ωB97M-V//r2SCAN+rVV10 predicts that the reaction N-H* + EtI → N-C2H5* + HI (EtI = iodoethane) on a-Si₃N₄ with an areal density of 4.3 per nm² for NH₂ and 4.3 per nm² for NH (1.16 nm² supercell) (remark: r2SCAN+rVV10 missed its lab check on barriers; its edge-sharing tetrahedra may be unusually reactive; one patch of a glass that a learned potential made; the slab has a lower form) has an activation barrier relative to the adsorbed state of 1.48 eV and an ETS − E(separated reactants) of 0.85 eV.